Simulation summary

compound & symmetry & system & theory & remark & result \\
\hline
Co$_3$Fe$_4$Ni$_2$Pt & Amm2, No. 38 & - & DFT-PBEsol & - & lattice parameter a 3.510 Å; lattice parameter b 3.599 Å; unit-cell parameter c 17.81 Å; D$_{calc}$ 10.52 g/cc; mean nearest-neighbour distance 2.474 Å; minimum nearest-neighbour distance 2.452 Å \\
ordered MoS$_{0.5}$SeTe$_{0.5}$ & - & oxygen at the sulfur position in a sheet, site fraction 1/6 & DFT-r2SCAN & - & lattice parameter a 3.325 Å; lattice parameter b 5.721 Å; vertical distance between the top and bottom atoms 3.768 Å; mean dopant–neighbour distance over the 3 closest atoms 2.058 Å; relative change in area per atom -1.248 % \\
CsCl-type RuTi & - & silicon at the titanium position, site fraction 1/16 & DFT-r2SCAN & - & lattice parameter a 3.057 Å; mean dopant–neighbour distance over the 8 closest atoms 2.627 Å; ΔV$_{atom}$/V$_{atom}$ -0.958 % \\
CGe$_6$Si$_3$ & Cm, No. 8 & - & DFT-r2SCAN & - & lattice parameter a 6.628 Å; lattice parameter b 3.826 Å; unit-cell parameter c 15.78 Å \\
ordered Ba$_{0.5}$Sr$_{0.5}$PdP & P$\bar{3}$m1, No. 164 & - & DFT-r2SCAN & - & lattice parameter a 4.173 Å; unit-cell parameter c 9.233 Å; D$_{calc}$ 5.961 g/cc; mean nearest-neighbour distance 2.718 Å; minimum nearest-neighbour distance 2.409 Å \\
fergusonite O$_4$VY & - & tantalum at the yttrium position, site fraction 1/4 & DFT-r2SCAN & - & lattice parameter a 7.006 Å; lattice parameter b 10.96 Å; unit-cell parameter c 4.959 Å; mean dopant–neighbour distance over the 8 closest atoms 2.142 Å; ΔV$_{atom}$/V$_{atom}$ -4.468 % \\
ordered Mg$_{0.75}$Hg$_{0.25}$S & P$\bar{4}$3m, No. 215 & bismuth at the magnesium position, site fraction 1/12 & DFT-r2SCAN & - & lattice parameter a 5.788 Å; mean dopant–neighbour distance over the 4 closest atoms 2.716 Å; ΔV$_{atom}$/V$_{atom}$ 3.397 % \\
alpha-GeTe & R3m & Ru substituting for Ge, 1 in 16 & DFT-r2SCAN & - & lattice parameter a 4.143 Å; unit-cell parameter c 10.96 Å; mean dopant–neighbour distance over the 6 closest atoms 2.769 Å; ΔV$_{atom}$/V$_{atom}$ -3.084 % \\
CaPd6In6 & C2/m & - & DFT-r2SCAN & - & lattice parameter a 10.69 Å; lattice parameter b 9.742 Å; unit-cell parameter c 5.610 Å \\
PtTa$_8$ & Fmmm, No. 69 & - & DFT-r2SCAN & - & lattice parameter a 4.667 Å; lattice parameter b 9.909 Å; unit-cell parameter c 13.69 Å \\
As$_3$In$_7$P$_4$ & P1, No. 1 & germanium at the phosphorus position (site 4 of 4), site fraction 1/8 & DFT-r2SCAN & - & lattice parameter a 4.216 Å; lattice parameter b 9.554 Å; unit-cell parameter c 10.43 Å; mean dopant–neighbour distance over the 4 closest atoms 2.610 Å; ΔV$_{atom}$/V$_{atom}$ 0.857 % \\
Mg2RhAu4 & I4/mmm & - & DFT-r2SCAN & - & lattice parameter a 5.546 Å; unit-cell parameter c 8.194 Å \\
GeO$_8$Zr$_3$ & I$\bar{4}$2m, No. 121 & rhodium at the zirconium position (8-fold site), site fraction 1/6 & DFT-r2SCAN & - & lattice parameter a 5.011 Å; unit-cell parameter c 10.56 Å; mean dopant–neighbour distance over the 8 closest atoms 2.249 Å; ΔV$_{atom}$/V$_{atom}$ 0.421 % \\
β-CNb$_2$ & P$\bar{3}$1m, No. 162 & bismuth at the niobium position, site fraction 1/18 & DFT-r2SCAN & - & lattice parameter a 5.480 Å; unit-cell parameter c 4.965 Å; mean dopant–neighbour distance over the 3 closest atoms 2.484 Å; ΔV$_{atom}$/V$_{atom}$ 1.911 % \\
Cu2AlBSe4 & I-4 & Ni substituting for B, 1 in 4 & DFT-r2SCAN & - & lattice parameter a 5.449 Å; unit-cell parameter c 10.59 Å; mean dopant–neighbour distance over the 4 closest atoms 2.322 Å; ΔV$_{atom}$/V$_{atom}$ 2.318 % \\
HfNZr$_2$ & Cmc2$_1$, No. 36 & - & DFT-r2SCAN & - & lattice parameter a 3.237 Å; lattice parameter b 17.01 Å; unit-cell parameter c 5.203 Å \\
As$_5$Ga$_6$Sb & Pm, No. 6 & - & DFT-r2SCAN & - & lattice parameter a 7.036 Å; lattice parameter b 4.067 Å; unit-cell parameter c 9.948 Å \\
ordered Mg$_{0.75}$Zn$_{0.25}$O & P4/nmm, No. 129 & - & DFT-r2SCAN & - & lattice parameter a 2.987 Å; unit-cell parameter c 16.88 Å \\
C$_6$CoCs$_2$LiN$_6$ & Fm$\bar{3}$m, No. 225 & - & DFT-HSE06 & - & lattice parameter a 10.53 Å \\
Nb$_2$VW & P4/mmm, No. 123 & manganese at the vanadium position, site fraction 1/8 & DFT-r2SCAN & not the ground state; doubtful & lattice parameter a 4.513 Å; unit-cell parameter c 3.189 Å; mean dopant–neighbour distance over the 8 closest atoms 2.726 Å; ΔV$_{atom}$/V$_{atom}$ -0.528 % \\
AgAsLi$_2$Te$_4$ & I$\bar{4}$2m, No. 121 & - & DFT-PBEsol & - & lattice parameter a 6.224 Å; unit-cell parameter c 12.10 Å; D$_{calc}$ 5.010 g/cc; mean nearest-neighbour distance 2.636 Å; average distance between Li and its 4 nearest neighbours 2.661 Å \\
chalcopyrite AlCuTe$_2$ & - & palladium at the aluminum position, site fraction 1/8 & DFT-r2SCAN & - & lattice parameter a 6.048 Å; unit-cell parameter c 11.91 Å; mean dopant–neighbour distance over the 4 closest atoms 2.619 Å; ΔV$_{atom}$/V$_{atom}$ -0.613 % \\
Mg6Ir2Ag & P-3m1 & Al substituting for Mg (next to 4 Ir and 10 Mg), 1 in 24 & DFT-r2SCAN & - & lattice parameter a 4.552 Å; unit-cell parameter c 8.486 Å; mean dopant–neighbour distance over the 14 closest atoms 2.981 Å; ΔV$_{atom}$/V$_{atom}$ -0.310 % \\
M-type O$_4$TaY & - & gallium at the tantalum position, site fraction 1/4 & DFT-r2SCAN & - & lattice parameter a 7.049 Å; lattice parameter b 10.97 Å; unit-cell parameter c 5.092 Å; mean dopant–neighbour distance over the 4 closest atoms 1.877 Å; ΔV$_{atom}$/V$_{atom}$ 0.001 % \\
ε-NTi$_2$ & P4$_2$/mnm, No. 136 & indium at the titanium position, site fraction 1/16 & DFT-r2SCAN & - & lattice parameter a 4.976 Å; unit-cell parameter c 3.044 Å; mean dopant–neighbour distance over the 3 closest atoms 2.344 Å; ΔV$_{atom}$/V$_{atom}$ 2.272 % \\
Cd$_3$S$_2$Te & Cm, No. 8 & zinc at the cadmium position (next to 3 S and 1 Te), site fraction 1/15 & DFT-r2SCAN & - & lattice parameter a 7.399 Å; lattice parameter b 12.92 Å; unit-cell parameter c 4.295 Å; mean dopant–neighbour distance over the 4 closest atoms 2.448 Å; ΔV$_{atom}$/V$_{atom}$ -1.651 % \\
InNi$_6$Ru$_2$Si$_{15}$ & Cm, No. 8 & - & DFT-PBEsol & - & lattice parameter a 11.07 Å; lattice parameter b 7.740 Å; unit-cell parameter c 7.717 Å \\
ordered Hf$_{0.5}$Ti$_{0.5}$In$_{0.5}$Al$_{0.5}$ & P4mm, No. 99 & niobium at the hafnium position, site fraction 1/8 & DFT-r2SCAN & - & lattice parameter a 2.966 Å; unit-cell parameter c 8.463 Å; mean dopant–neighbour distance over the 12 closest atoms 2.994 Å; ΔV$_{atom}$/V$_{atom}$ -0.714 % \\
Ag$_2$HgSeSiTe$_3$ & Cm, No. 8 & - & DFT-HSE06 & - & lattice parameter a 8.870 Å; lattice parameter b 8.773 Å; unit-cell parameter c 7.587 Å; D$_{calc}$ 6.217 g/cc; mean nearest-neighbour distance 2.530 Å; angle β between the conventional lattice vectors a and c 124.9 degrees \\
AgCu$_4$Ni$_3$ & Pmm2, No. 25 & - & DFT-r2SCAN & - & lattice parameter a 2.572 Å; lattice parameter b 7.137 Å; unit-cell parameter c 5.133 Å; D$_{calc}$ 9.482 g/cc; mean nearest-neighbour distance 2.476 Å; average distance between Ni and its 12 nearest neighbours 2.537 Å \\
AlCu$_3$Ti$_2$ & P6$_3$/mmc, No. 194 & gallium at the aluminum position, site fraction 1/6 & DFT-r2SCAN & - & lattice parameter a 4.942 Å; unit-cell parameter c 7.878 Å; mean dopant–neighbour distance over the 6 closest atoms 2.462 Å; ΔV$_{atom}$/V$_{atom}$ -0.149 % \\
BaGa$_2$GeIn & C2, No. 5 & silicon at the germanium position, site fraction 1/5 & DFT-r2SCAN & - & lattice parameter a 6.799 Å; lattice parameter b 10.56 Å; unit-cell parameter c 4.772 Å; mean dopant–neighbour distance over the 5 closest atoms 2.698 Å; ΔV$_{atom}$/V$_{atom}$ -0.625 % \\